gaseous MnI3, name: manganese triiodide by B2GP-PLYP-D3(BJ)//ωB97X-D3(BJ) (remark: not checked against measurements; lacks the spin-orbit correction) → IP_vert 9.20 eV
gaseous RuCpCl, name: chloro(cyclopentadienyl)ruthenium by ωB97M-V//ωB97X-D3(BJ) (remark: not checked against measurements) → IP_vert 7.95 eV, IE_ad 7.79 eV, E(neutral) − E(anion) with both at the neutral equilibrium geometry 0.52 eV
gaseous GeHMe2, name: hydridodimethylgermanium by ωB97M-V//ωB97X-D3(BJ) (remark: not checked against measurements) → IP_vert 7.62 eV, IE_ad 6.69 eV, E(neutral) − E(anion) with both at the neutral equilibrium geometry 0.56 eV, adiabatic electron affinity 1.27 eV, anion vertical electron detachment energy (VEDE) 1.78 eV
gaseous CoCp, name: (cyclopentadienyl)cobalt by PBE0-D3(BJ)//ωB97X-D3(BJ) → IP_vert 6.61 eV, IE_ad 6.64 eV
gaseous BMe2I, name: iododimethylborane by CCSD(T)//ωB97X-D3(BJ) → IP_vert 9.36 eV, IE_ad 9.18 eV
gaseous Pd(CO)3, name: tricarbonylpalladium by r²SCAN-D4//ωB97X-D3(BJ) (remark: not checked against measurements) → IP_vert 9.33 eV, IE_ad 8.60 eV, E(neutral) − E(anion) with both at the neutral equilibrium geometry 0.98 eV, adiabatic electron affinity 1.22 eV, anion vertical electron detachment energy (VEDE) 1.24 eV
gaseous Pd(OAc), name: (acetato)palladium by r²SCAN-D4//ωB97X-D3(BJ) (remark: not checked against measurements; lacks the spin-orbit correction) → IP_vert 8.74 eV, E(neutral) − E(anion) with both at the neutral equilibrium geometry 0.89 eV
gaseous Nb(SiH3)F4, name: tetrafluoro(silyl)niobium by r²SCAN-D4//ωB97X-D3(BJ) (remark: not checked against measurements) → IP_vert 10.03 eV, adiabatic ionisation potential (AIP) for forming the rearranged cation 8.06 eV, E(neutral) − E(anion) with both at the neutral equilibrium geometry 1.00 eV, adiabatic electron affinity 1.90 eV, anion vertical electron detachment energy (VEDE) 2.44 eV
gaseous ZnMe2(NMe3), name: dimethyl(trimethylamine)zinc by ωB97M-V//ωB97X-D3(BJ) (remark: not checked against measurements) → IP_vert 8.57 eV, IE_ad 7.55 eV
gaseous AsH2(NH2), name: aminoarsine by r²SCAN-D4//ωB97X-D3(BJ) (remark: not checked against measurements) → IP_vert 9.68 eV, IE_ad 8.51 eV
gaseous SnH3(OMe), name: trihydrido(methoxo)tin by CCSD(T)//ωB97X-D3(BJ) (remark: not checked against measurements) → IP_vert 9.96 eV, IE_ad 9.33 eV
gaseous ZrCl4(NCMe), name: (acetonitrile)tetrachlorozirconium by ωB97M-V//ωB97X-D3(BJ) (remark: not checked against measurements) → IP_vert 10.78 eV, IE_ad 9.65 eV, E(neutral) − E(anion) with both at the neutral equilibrium geometry 0.73 eV, AEA to a weakly bound anionic complex of fragments 1.38 eV, vertical photodetachment energy of the anion (loosely associated fragments) 2.67 eV
gaseous ZnMe2(NCMe), name: (acetonitrile)dimethylzinc by ωB97M-V//ωB97X-D3(BJ) (remark: not checked against measurements) → IP_vert 8.57 eV, IE_ad 7.56 eV
gaseous TaO(OMe)2, name: dimethoxooxotantalum by PBE0-D3(BJ)//ωB97X-D3(BJ) (remark: not checked against measurements) → IP_vert 7.76 eV, IE_ad 7.22 eV, E(neutral) − E(anion) with both at the neutral equilibrium geometry 0.80 eV, adiabatic electron affinity 0.90 eV, anion vertical electron detachment energy (VEDE) 1.03 eV
gaseous Ti(C5Me5)(OMe)2, name: dimethoxo(pentamethylcyclopentadienyl)titanium by PBE0-D3(BJ)//ωB97X-D3(BJ) (remark: not checked against measurements) → IP_vert 6.00 eV, IE_ad 5.86 eV
gaseous W(CO)4(OH2), name: aquatetracarbonyltungsten by ωB97M-V//ωB97X-D3(BJ) (remark: not checked against measurements) → IP_vert 7.35 eV, E(neutral) − E(anion) with both at the neutral equilibrium geometry 0.74 eV, adiabatic electron affinity 1.19 eV, anion vertical electron detachment energy (VEDE) 1.68 eV